Relaxed structures from a DFT study of interstitial H at the As core of the perfect 60° dislocation in GaAs (F-43m)

They can include metastable forms and reference structures, such as a clean host or a free molecule. Learned potentials proposed many of the starting structures, and made any amorphous part.

The defect in the dipole's cell (As288Ga288H, charge +3), relaxed in r2SCAN:
577
Lattice="18.9511 -19.7375 -0.8986 22.6495 19.7375 0.508 0 0 16.0337" pbc="T T T"
As 24.827 -0.434 -0.226
As 23.017 -3.708 0.01
Ga 18.341 -2.873 -0.006
Ga 25.326 -2.871 0.014
Ga 23.187 -6.173 0.14
As 16.097 -3.743 0.082
As 11.143 -0.685 0.059
As 20.651 -16.86 0.205
Ga 23.035 -16.033 0.197
As 23.199 -13.567 0.233
As 25.614 -10.278 0.23
Ga 20.935 -9.453 0.221
As 20.878 -6.991 0.161
As 27.96 -6.917 0.206
Ga 16.27 -6.189 0.224
As 30.336 -3.435 0.189
Ga 16.122 -16.033 0.262
As 16.279 -13.578 0.327
Ga 25.563 -12.769 0.25
Ga 18.584 -12.739 0.263
As 18.628 -10.281 0.267
Ga 27.958 -9.434 0.272
Ga 30.302 -5.99 0.272
Ga 14.071 -9.475 0.386
As 14.01 -7.049 0.392
As 11.787 -10.284 0.512
Ga 11.612 -3.067 0.452
Ga 32.872 -2.74 0.492
Ga 9.466 -6.382 0.619
As 7.154 -7.058 0.72
As 9.433 -3.99 0.736
As 40.417 -0.434 0.66
As 33.5 -0.319 0.739
Ga 35.906 0.445 0.69
As 36.461 2.869 0.835
Ga 5.036 -3.021 0.861
As 5.355 -0.612 1.028
H 6.861 -0.496 0.986
Ga 1.182 0.446 1.039
Ga 32.144 3.969 1.005
Ga 34.448 7.047 0.959
As 9.022 2.922 1.147
As 29.908 3.109 1.147
As 32.136 6.356 1.063
Ga 9.335 0.529 1.189
Ga 27.567 7.07 1.241
Ga 29.815 10.271 1.162
Ga 11.475 3.621 1.297
As 11.376 6.111 1.259
Ga 13.705 6.985 1.334
As 13.68 9.486 1.277
As 27.522 9.49 1.256
Ga 16.021 10.294 1.35
Ga 22.962 10.259 1.349
Ga 25.29 13.529 1.334
Ga 25.456 3.739 1.418
As 18.411 6.153 1.411
As 25.318 6.184 1.355
Ga 20.716 6.976 1.406
As 20.661 9.435 1.375
As 22.995 12.711 1.376
As 16.069 12.776 1.354
Ga 18.424 13.564 1.393
As 25.396 15.969 1.415
As 16.267 2.847 1.471
As 23.218 2.857 1.511
Ga 18.572 3.69 1.499
As 18.615 16.029 1.455
Ga 20.983 16.866 1.46
As 14.428 -0.519 1.56
Ga 16.678 0.399 1.664
Ga 23.627 0.418 1.736
As 21.366 -0.439 1.751
As 28.276 -0.36 1.776
As 19.518 -3.712 2.021
Ga 21.8 -2.881 1.984
As 26.605 -3.657 2.063
Ga 14.931 -2.919 2.062
Ga 28.951 -2.772 2.122
Ga 30.271 0.9 2.067
Ga 19.539 -16.021 2.216
Ga 22.047 -12.737 2.236
As 22.099 -10.271 2.227
Ga 24.43 -9.455 2.223
As 17.423 -7.007 2.228
As 24.392 -6.978 2.16
Ga 19.705 -6.17 2.157
Ga 26.719 -6.136 2.186
As 17.202 -16.881 2.255
As 19.715 -13.563 2.261
Ga 15.184 -12.725 2.343
As 29.124 -10.299 2.3
Ga 17.489 -9.457 2.275
As 31.477 -6.878 2.309
As 15.203 -10.289 2.376
Ga 12.87 -6.264 2.413
As 12.748 -3.842 2.425
Ga 10.641 -9.519 2.538
Ga 33.854 -6.118 2.454
As 34.011 -3.633 2.505
As 10.611 -7.117 2.599
Ga 36.442 -2.86 2.566
As 36.964 -0.427 2.684
Ga 39.341 0.423 2.672
Ga 6.075 -6.218 2.753
As 6.146 -3.782 2.846
Ga 8.449 -3.092 2.776
Ga 32.571 0.728 2.786
Ga 35.464 3.793 2.856
As 35.543 6.215 2.944
As 2.246 -0.415 3.046
As 33.175 3.084 2.98
Ga 4.623 0.436 3.115
As 5.24 2.846 3.084
Ga 31.002 7.113 3.089
As 30.967 9.514 3.146
As 9.094 -0.734 3.197
Ga 7.702 3.623 3.155
Ga 28.77 3.903 3.168
As 7.779 6.115 3.159
As 28.723 6.309 3.229
Ga 10.156 6.92 3.247
As 12.696 2.735 3.328
As 24.114 9.452 3.346
Ga 12.496 10.333 3.263
Ga 26.396 10.299 3.277
As 26.423 12.736 3.324
As 26.606 2.911 3.429
Ga 15.017 3.652 3.44
As 14.896 6.137 3.362
As 21.888 6.158 3.416
Ga 17.222 6.974 3.404
Ga 24.168 7.003 3.364
As 17.185 9.451 3.363
Ga 19.511 10.265 3.381
As 19.566 12.732 3.397
Ga 21.89 13.56 3.393
Ga 24.404 16.883 3.447
Ga 13.143 0.254 3.458
As 19.775 2.859 3.528
Ga 22.052 3.702 3.5
As 22.076 16.023 3.461
As 17.895 -0.439 3.717
Ga 20.164 0.411 3.713
Ga 27.049 0.494 3.728
As 24.826 -0.434 3.782
As 23.016 -3.708 4.018
Ga 18.338 -2.875 4.001
Ga 25.325 -2.871 4.023
Ga 23.186 -6.173 4.148
As 16.093 -3.743 4.09
As 20.655 -16.861 4.209
Ga 23.045 -16.033 4.199
As 23.2 -13.565 4.236
As 25.613 -10.274 4.238
Ga 20.934 -9.454 4.229
As 20.877 -6.991 4.169
As 27.959 -6.914 4.216
Ga 16.27 -6.188 4.23
As 30.336 -3.434 4.198
Ga 16.122 -16.032 4.27
As 16.28 -13.577 4.335
Ga 25.563 -12.764 4.258
Ga 18.584 -12.738 4.271
As 18.628 -10.281 4.276
Ga 27.957 -9.429 4.284
Ga 30.301 -5.988 4.282
Ga 14.073 -9.477 4.394
As 14.012 -7.052 4.401
As 11.788 -10.284 4.521
Ga 11.65 -3.033 4.459
Ga 32.871 -2.739 4.501
As 11.175 -0.663 4.476
Ga 9.469 -6.365 4.628
As 7.16 -7.057 4.734
As 9.458 -3.977 4.749
As 40.412 -0.433 4.67
As 33.501 -0.319 4.747
Ga 35.906 0.446 4.698
As 36.461 2.87 4.844
Ga 5.161 -2.87 4.883
Ga 32.145 3.968 5.014
Ga 34.448 7.046 4.968
As 5.722 -0.452 5.082
Ga 1.176 0.444 5.055
Ga 8.13 0.388 5.122
As 32.136 6.356 5.071
As 8.847 2.771 5.172
As 29.909 3.109 5.155
Ga 29.817 10.273 5.171
Ga 11.39 3.481 5.293
As 11.327 6.021 5.267
Ga 13.666 6.937 5.34
Ga 27.568 7.071 5.25
As 13.663 9.454 5.286
As 27.524 9.491 5.266
Ga 25.327 13.582 5.343
Ga 25.457 3.739 5.427
As 18.415 6.156 5.421
As 25.319 6.184 5.365
Ga 20.72 6.983 5.415
As 20.672 9.445 5.385
Ga 16.006 10.276 5.358
Ga 22.975 10.278 5.357
As 23.024 12.737 5.386
As 16.061 12.763 5.363
Ga 18.418 13.558 5.403
As 25.496 16.037 5.426
As 16.269 2.842 5.482
As 23.219 2.857 5.52
Ga 18.572 3.691 5.508
As 18.61 16.025 5.466
Ga 20.977 16.864 5.473
As 14.455 -0.529 5.564
Ga 16.689 0.395 5.682
Ga 23.626 0.418 5.743
As 21.365 -0.439 5.758
As 28.275 -0.36 5.784
As 19.516 -3.713 6.029
Ga 21.799 -2.882 5.992
As 26.604 -3.656 6.072
Ga 14.933 -2.918 6.08
Ga 28.95 -2.772 6.13
Ga 30.27 0.9 6.073
Ga 19.541 -16.02 6.221
Ga 22.048 -12.738 6.243
As 22.099 -10.271 6.235
Ga 24.429 -9.454 6.232
As 17.421 -7.006 6.237
As 24.391 -6.978 6.169
Ga 19.704 -6.17 6.165
Ga 26.718 -6.135 6.196
As 17.203 -16.88 6.262
As 19.715 -13.562 6.269
As 29.121 -10.311 6.305
Ga 17.489 -9.456 6.284
As 31.475 -6.885 6.316
Ga 15.185 -12.725 6.352
As 15.203 -10.289 6.386
Ga 12.876 -6.27 6.429
As 12.756 -3.86 6.433
Ga 10.641 -9.517 6.546
Ga 33.851 -6.121 6.462
As 34.008 -3.636 6.513
As 10.613 -7.117 6.605
Ga 36.438 -2.861 6.574
As 36.962 -0.428 6.693
Ga 39.338 0.424 6.68
Ga 6.071 -6.214 6.759
Ga 8.453 -3.088 6.801
Ga 32.57 0.728 6.793
As 6.155 -3.782 6.862
Ga 35.464 3.793 6.865
As 2.264 -0.414 7.045
As 33.176 3.083 6.988
As 35.544 6.216 6.953
As 9.048 -0.724 7.112
Ga 4.641 0.438 7.074
As 5.209 2.863 7.111
Ga 31.003 7.113 7.097
Ga 7.651 3.64 7.16
Ga 28.771 3.902 7.176
As 7.765 6.124 7.174
As 28.724 6.309 7.238
Ga 10.145 6.902 7.249
As 30.969 9.514 7.154
As 12.681 2.713 7.33
Ga 12.491 10.324 7.269
Ga 26.395 10.302 7.284
As 26.423 12.738 7.333
Ga 13.148 0.242 7.447
As 26.607 2.911 7.438
Ga 15.001 3.646 7.44
As 14.887 6.129 7.367
As 21.889 6.159 7.424
Ga 17.215 6.97 7.41
Ga 24.168 7.004 7.372
As 17.182 9.447 7.371
As 24.114 9.454 7.355
Ga 19.51 10.265 7.387
As 19.569 12.732 7.404
Ga 21.895 13.564 7.397
Ga 24.422 16.889 7.442
As 19.776 2.858 7.537
Ga 22.053 3.702 7.508
As 22.09 16.025 7.463
As 17.904 -0.441 7.731
Ga 20.17 0.411 7.725
Ga 27.049 0.494 7.737
As 24.826 -0.433 7.79
As 23.015 -3.709 8.027
Ga 18.34 -2.876 8.013
Ga 25.324 -2.871 8.031
As 16.096 -3.744 8.105
As 20.645 -16.86 8.222
Ga 23.024 -16.024 8.218
As 25.61 -10.271 8.249
Ga 20.935 -9.455 8.238
As 20.876 -6.992 8.179
As 27.958 -6.918 8.224
Ga 16.271 -6.187 8.242
Ga 23.186 -6.174 8.157
As 30.334 -3.436 8.205
Ga 16.125 -16.031 8.278
As 16.28 -13.576 8.345
As 23.195 -13.559 8.251
Ga 25.557 -12.759 8.271
Ga 18.586 -12.738 8.281
As 18.627 -10.28 8.286
Ga 27.957 -9.436 8.289
Ga 30.3 -5.992 8.289
Ga 14.074 -9.479 8.407
As 14.014 -7.056 8.417
Ga 11.641 -3.006 8.444
As 11.136 -0.631 8.417
As 11.787 -10.283 8.53
Ga 32.868 -2.74 8.509
Ga 9.473 -6.368 8.636
As 7.162 -7.054 8.738
As 40.417 -0.433 8.673
Ga 35.901 0.447 8.705
As 9.467 -3.985 8.761
As 33.497 -0.319 8.755
Ga 5.158 -2.86 8.886
As 36.463 2.87 8.852
Ga 32.145 3.967 9.021
Ga 34.448 7.048 8.976
As 5.697 -0.444 9.076
Ga 8.116 0.343 9.078
Ga 1.185 0.442 9.052
As 32.137 6.355 9.079
As 8.825 2.747 9.156
As 29.909 3.107 9.163
Ga 29.817 10.276 9.178
Ga 11.362 3.465 9.287
As 11.321 6.01 9.271
Ga 13.659 6.93 9.346
Ga 27.569 7.072 9.258
As 13.66 9.449 9.293
As 27.525 9.492 9.273
Ga 25.458 3.74 9.435
As 18.412 6.154 9.427
As 25.32 6.185 9.372
Ga 20.718 6.982 9.422
As 20.67 9.444 9.392
Ga 16.004 10.273 9.365
Ga 22.974 10.279 9.365
As 23.023 12.738 9.393
As 16.061 12.761 9.369
Ga 18.418 13.558 9.409
Ga 25.325 13.585 9.351
As 25.494 16.039 9.431
As 16.263 2.84 9.485
As 23.221 2.858 9.527
Ga 18.568 3.689 9.514
As 18.613 16.024 9.47
Ga 20.982 16.865 9.474
As 14.449 -0.531 9.57
Ga 16.683 0.393 9.686
As 21.369 -0.439 9.769
As 28.276 -0.36 9.792
Ga 23.63 0.418 9.753
As 19.518 -3.713 10.04
Ga 21.8 -2.882 10.002
As 26.604 -3.657 10.079
Ga 14.926 -2.916 10.09
Ga 28.95 -2.772 10.138
Ga 30.271 0.899 10.084
Ga 19.54 -16.021 10.235
As 22.099 -10.271 10.247
Ga 24.429 -9.455 10.244
As 17.421 -7.004 10.249
As 24.391 -6.978 10.179
Ga 19.705 -6.17 10.175
Ga 26.718 -6.136 10.203
As 17.202 -16.881 10.273
As 19.715 -13.562 10.28
Ga 22.047 -12.738 10.258
As 29.121 -10.314 10.312
Ga 17.488 -9.454 10.295
As 31.475 -6.886 10.323
Ga 15.185 -12.725 10.363
As 15.203 -10.288 10.399
Ga 12.869 -6.255 10.433
As 12.739 -3.841 10.432
Ga 33.85 -6.122 10.468
As 34.007 -3.637 10.519
Ga 10.641 -9.516 10.556
As 10.611 -7.116 10.617
Ga 36.438 -2.861 10.578
As 36.959 -0.429 10.697
Ga 39.334 0.424 10.681
Ga 6.068 -6.216 10.762
Ga 8.446 -3.094 10.799
Ga 32.571 0.728 10.804
As 6.149 -3.786 10.864
Ga 35.465 3.793 10.872
As 33.176 3.084 10.997
As 35.544 6.216 10.961
As 9.035 -0.728 11.088
As 2.252 -0.416 11.052
Ga 4.625 0.435 11.068
As 5.206 2.857 11.118
Ga 7.653 3.627 11.148
Ga 31.003 7.112 11.104
Ga 28.771 3.902 11.184
As 7.765 6.114 11.18
As 28.724 6.308 11.245
As 30.969 9.512 11.16
As 12.681 2.718 11.328
Ga 10.144 6.897 11.252
Ga 12.49 10.323 11.275
Ga 26.394 10.3 11.291
As 26.421 12.736 11.339
Ga 13.137 0.25 11.443
As 26.607 2.91 11.446
Ga 15.003 3.648 11.444
As 14.887 6.13 11.373
As 21.889 6.159 11.43
Ga 17.215 6.971 11.416
Ga 24.168 7.004 11.378
As 17.182 9.447 11.378
As 24.113 9.453 11.362
Ga 19.509 10.264 11.395
As 19.566 12.731 11.411
Ga 21.892 13.563 11.403
Ga 24.413 16.888 11.444
As 19.778 2.858 11.541
Ga 22.054 3.702 11.515
As 22.084 16.023 11.469
As 17.906 -0.439 11.734
Ga 20.171 0.412 11.732
Ga 27.05 0.493 11.746
As 24.827 -0.434 11.799
As 23.017 -3.708 12.036
Ga 18.337 -2.874 12.021
Ga 25.326 -2.871 12.04
As 16.089 -3.737 12.117
As 20.651 -16.864 12.233
Ga 23.041 -16.034 12.233
Ga 20.935 -9.454 12.248
As 20.877 -6.991 12.188
As 27.959 -6.917 12.231
Ga 23.187 -6.173 12.166
As 30.336 -3.435 12.213
Ga 16.123 -16.034 12.287
As 23.199 -13.566 12.264
Ga 25.564 -12.771 12.282
Ga 18.584 -12.738 12.289
As 18.628 -10.281 12.294
As 25.614 -10.279 12.259
Ga 27.957 -9.434 12.295
Ga 16.268 -6.182 12.252
Ga 30.301 -5.99 12.296
As 16.28 -13.579 12.354
Ga 14.071 -9.471 12.416
As 14.008 -7.044 12.423
Ga 11.624 -2.991 12.448
As 11.114 -0.618 12.396
As 11.788 -10.284 12.538
Ga 32.872 -2.74 12.517
Ga 9.467 -6.363 12.645
As 7.159 -7.062 12.74
As 40.401 -0.435 12.677
Ga 35.907 0.445 12.714
As 9.452 -3.977 12.772
As 33.501 -0.319 12.764
Ga 5.141 -2.876 12.884
As 36.461 2.87 12.86
Ga 1.159 0.443 13.049
Ga 32.145 3.969 13.03
Ga 34.448 7.047 12.985
As 5.689 -0.461 13.06
Ga 8.109 0.332 13.056
As 8.842 2.73 13.143
As 32.136 6.356 13.088
As 29.909 3.109 13.172
Ga 29.817 10.27 13.183
Ga 11.374 3.471 13.285
As 11.326 6.014 13.278
Ga 27.568 7.069 13.265
As 13.661 9.452 13.3
As 27.524 9.488 13.279
Ga 25.457 3.738 13.443
As 18.416 6.157 13.433
As 25.318 6.183 13.38
Ga 13.665 6.935 13.353
Ga 20.721 6.983 13.429
As 20.67 9.444 13.399
Ga 16.006 10.275 13.373
Ga 22.973 10.276 13.372
As 23.019 12.734 13.399
As 16.06 12.762 13.377
Ga 18.416 13.557 13.416
Ga 25.32 13.577 13.357
As 25.48 16.031 13.434
As 16.273 2.846 13.487
As 23.219 2.857 13.536
Ga 18.575 3.693 13.519
As 18.607 16.023 13.477
Ga 20.973 16.863 13.478
As 14.447 -0.515 13.574
Ga 16.69 0.397 13.688
As 21.367 -0.439 13.778
As 28.276 -0.36 13.801
Ga 23.628 0.418 13.761
As 19.518 -3.712 14.046
Ga 21.801 -2.881 14.01
As 26.605 -3.657 14.088
Ga 14.926 -2.903 14.105
Ga 28.951 -2.772 14.147
Ga 30.272 0.9 14.092
Ga 19.538 -16.022 14.24
As 24.393 -6.979 14.186
Ga 19.705 -6.169 14.183
Ga 26.719 -6.137 14.211
As 17.201 -16.882 14.281
As 19.715 -13.563 14.287
Ga 22.046 -12.737 14.265
As 22.099 -10.271 14.255
As 29.124 -10.305 14.318
Ga 17.488 -9.455 14.302
Ga 24.43 -9.455 14.25
As 17.422 -7.005 14.254
As 31.477 -6.88 14.331
Ga 15.184 -12.725 14.369
As 15.203 -10.289 14.403
Ga 12.866 -6.247 14.443
As 12.734 -3.823 14.437
Ga 33.854 -6.119 14.477
As 34.01 -3.634 14.529
Ga 10.641 -9.517 14.563
As 10.611 -7.115 14.622
Ga 36.442 -2.86 14.589
As 36.964 -0.428 14.709
Ga 39.341 0.422 14.696
Ga 6.059 -6.244 14.763
Ga 8.403 -3.12 14.809
Ga 32.572 0.728 14.811
As 6.111 -3.818 14.867
Ga 35.464 3.792 14.882
As 2.22 -0.417 15.046
Ga 4.583 0.433 15.012
As 33.175 3.083 15.006
As 35.543 6.215 14.97
As 8.85 -0.725 15.13
As 5.231 2.837 15.138
Ga 7.695 3.601 15.138
Ga 31.002 7.114 15.114
Ga 28.77 3.903 15.193
As 7.779 6.099 15.194
As 30.968 9.516 15.17
As 28.723 6.31 15.254
Ga 10.155 6.912 15.257
Ga 12.496 10.331 15.282
Ga 26.389 10.288 15.297
As 26.409 12.721 15.346
As 12.705 2.784 15.352
Ga 15.038 3.672 15.45
As 14.901 6.15 15.382
As 21.886 6.156 15.44
Ga 17.227 6.979 15.423
Ga 24.165 6.998 15.387
As 24.108 9.446 15.37
As 17.186 9.454 15.387
Ga 19.512 10.266 15.402
As 19.565 12.732 15.419
Ga 21.889 13.56 15.41
Ga 24.399 16.881 15.444
Ga 13.249 0.363 15.477
As 26.606 2.911 15.454
Ga 22.051 3.7 15.524
As 22.072 16.022 15.474
As 19.775 2.858 15.551
As 17.899 -0.439 15.743
Ga 20.166 0.412 15.742
Ga 27.05 0.494 15.754
